With DFT-HSE06, we obtain for Cu3In2Ti [P4/mmm] a density of electronic states g(E) within roughly 0.2 eV on either side of the Fermi level of 0.251 states/eV per atom, a spin polarisation of the electronic states near the Fermi level of 6.76 % and a largest local magnetic moment (spin contribution) of 0.720 μB.

Calculations on rutile O2W [P4_2/mnm] (-0.5% (100) biaxial strain) with DFT-r2SCAN yield a density of electronic states g(E) within roughly 0.2 eV on either side of the Fermi level of 0.236 states/eV per atom, an orientationally averaged unscreened plasma frequency of 4.053 eV, a (ρλ)_avg over directions of 17.92 10⁻¹⁶ Ω m², a strain energy of 0.703 meV/atom and a direction-averaged in-plane stress σ_ip (positive for tension) of -2.047 GPa.

Calculations on CRuTiW [P-6m2] with SCAN yield a density of electronic states g(E) within roughly 0.2 eV on either side of the Fermi level of 0.461 states/eV per atom.

Calculations on CuPt7 [Fm-3m] with LAK yield a density of electronic states g(E) within roughly 0.2 eV on either side of the Fermi level of 1.174 states/eV per atom.

With HISS, we obtain for NiPt5 [P4/mmm] a density of electronic states g(E) within roughly 0.2 eV on either side of the Fermi level of 0.446 states/eV per atom, a spin polarisation of the electronic states near the Fermi level of -46.68 % and a largest local magnetic moment (spin contribution) of 1.425 μB.

Calculations on ordered Ge0.5Si3.5C [R3m] (at a pressure of 4 GPa) with GFN1-xTB (tight binding) yield a density of electronic states g(E) within roughly 0.2 eV on either side of the Fermi level of 0.076 states/eV per atom.

Calculations on Mo2SSe2Te [P3m1] (in the unit cell of Hf2SSe2Te) with DFT-HSE06 yield a density of electronic states g(E) within roughly 0.2 eV on either side of the Fermi level of 0.527 states/eV per atom, a spin polarisation of the electronic states near the Fermi level of 95.26 % and a largest local magnetic moment (spin contribution) of 2.097 μB.

With MS2, we obtain for CGe2Si [P-4m2] a density of electronic states g(E) within roughly 0.2 eV on either side of the Fermi level of 0.037 states/eV per atom.

With r²SCAN+rVV10, we obtain for NTi2Zn [P6_3/mmc] (+2% (0001) biaxial strain) a density of electronic states g(E) within roughly 0.2 eV on either side of the Fermi level of 0.429 states/eV per atom, a strain energy of 11.19 meV/atom and a direction-averaged in-plane stress σ_ip (positive for tension) of 6.965 GPa.

Calculations on Al3Co2Cu [P4/mmm] with DFT-r2SCAN yield a density of electronic states g(E) within roughly 0.2 eV on either side of the Fermi level of 0.372 states/eV per atom.

With DFT-r2SCAN, we obtain for B2Pt6Y [P6/mmm] (in the unit cell of CaPt6B2) a density of electronic states g(E) within roughly 0.2 eV on either side of the Fermi level of 0.270 states/eV per atom.

Calculations on Ta4Ti [R-3m] (-2.4% (0001) biaxial strain) with DFT (LDA) yield a density of electronic states g(E) within roughly 0.2 eV on either side of the Fermi level of 1.545 states/eV per atom, a strain energy of 16.85 meV/atom and a direction-averaged in-plane stress σ_ip (positive for tension) of -6.471 GPa.

With DFT-HSE06, we obtain for CaF2-type NiSi2 a density of electronic states g(E) within roughly 0.2 eV on either side of the Fermi level of 0.238 states/eV per atom and a Fermi velocity averaged over the Fermi surface of 7.628 10⁵ m/s.

With HISS, we obtain for Nd3PbN [Pm-3m] (remark: doubtful: the cells may be in different spin or electronic states, so their differences needn't come from the stated change) a density of electronic states g(E) within roughly 0.2 eV on either side of the Fermi level of 2.264 states/eV per atom, a spin polarisation of the electronic states near the Fermi level of 97.98 % and a largest local magnetic moment (spin contribution) of 3.513 μB.

Calculations on NbPt2Zn3 [P4/mmm] (in the unit cell of NbNi2Zn3) with DFT-HSE06 yield a density of electronic states g(E) within roughly 0.2 eV on either side of the Fermi level of 0.221 states/eV per atom.

With OFR2, we obtain for Ag3B [P6_322] a density of electronic states g(E) within roughly 0.2 eV on either side of the Fermi level of 0.145 states/eV per atom.